Q: What does rVV10 give for BiSbS2Te [Cm]?
A: The hole conductivity effective mass (directional harmonic mean) is 0.485 m_e and the ω$_{max}$(Γ) of the simulation cell is 233.2 cm^-1.